We ran vdW-DF-cx on RbBrF2 [R-3m] (on the lattice of CsBrF2) and found that its B_0 is 8 GPa.
We ran HSE06 on tetragonal iridium palladium silicide (IrPdSi) [P4/nmm] and found that its calculated VBM–CBM gap is 0.0 eV.
When orthorhombic (pentafluorophenyl)silver(I) [Cmcm] (+2.25% shear deformation between [001] and [100]) is calculated with r2SCAN+D3(BJ), the average electron effective mass is 1.41 m_e.
When orthorhombic intermetallic TiMo7 [Cmmm] ((100) biaxial strain, ε_∥ = -3%, ε_⊥ = 0) is calculated with EAM (force field), the strain energy per atom is 51.66 meV per atom and the average in-plane stress (tensile positive) is -18.59 GPa.